Calculated properties

a Ge vacancy near the interface of SiO2 on Si0.5Ge0.5(001) strained to Si, 6.2 Å into the Si0.5Ge0.5 from interface 2, at a site bonded to 2 Ge + 2 Si by r²SCAN (remark: one site in one model; one charge is only metastable; a nearby site is lower; a lower state of another sort isn't counted; not converged with the cell's size; the same calculation in HSE06 missed its lab check) → (-2/-3) charge transition level above the VBM of Si0.5Ge0.5 0.98 eV